DFT results

r2SCAN, under hydrostatic pressure run on CsAlTiO4 (space group F-43m) finished: bulk modulus under hydrostatic pressure = 98 GPa
r2SCAN run on Ca4LaRu (space group C2/c) finished: volume = 37 Å³/atom
PBE run on EuGd3C2Cl3 (space group P2_1/m) finished: calculated band gap = 0.0 eV
the filling of voids (a learned potential's choice of filling) run on Lu3CuZn2In3 (space group P-62m), element: H finished: H atoms taken up per formula unit = 2
r2SCAN+rVV10 run on BiPtSe (space group P-3m1) finished: volume = 26 Å³/atom
HSE06 run on ScGeSe3 (space group R-3) finished: calculated least direct gap = 2.01 eV
r2SCAN run on Sr2BiVO6 (space group Cmc21) finished: bulk modulus = 59 GPa
HSE06 run on Zn2BeMnTe4 (space group I-42m) finished: narrowing of the HSE06 gap on aligning the spins = 0.50 eV, HSE06 gap with parallel spins = 1.96 eV
r2SCAN run on CaLu2O4 (space group Pnma) finished: formation energy = -3.6 eV/atom
r2SCAN run on Zn2TiGeN4 (space group I-4) finished: volume = 12 Å³/atom
r2SCAN+rVV10 run on LiAlGe2P4 (space group I-4) finished: density = 3.14 g/cm³, energy above competing phases = 16 meV/atom, cohesive energy = 3.81 eV/atom
PBEsol run on YHf2SbO8 (space group P1) finished: calculated band gap = 3.3 eV